Calculated properties

## C2H4 adsorbed on amorphous SiO2 with 4.1 OH per nm², coverage 0.69 per nm², reacted: 1 of its C on 1 Si, 1 of its C on 1 O, inserted into a surface bond, and in the surface 1 Si-O bond opened
rev-vdW-DF2//r²SCAN+rVV10 results
remark: the same calculation in r2SCAN+rVV10 missed its lab check; one small patch, and a learned potential made the glass; the surface is metastable, as it has a lower form; other products may be lower
reactive adsorption energy from the gas (negative if exothermic): -0.48 eV

## gas-phase reaction SiCl3OC(CH3)(CHC(CH3)(O)) → SiCl3OC(CH3)(CHC(CH2)(O)) + H
PBE0-D3(BJ) results
remark: not checked against measurements
reaction enthalpy at 298 K: 369.9 kJ/mol
reaction entropy at 298 K and 1 bar: 110 J/(mol K)